Computed values

KBiRu2O6 [Imm2], -4.5% uniaxial strain along [001] / PBEsol / net magnetization: 0.32 μB per atom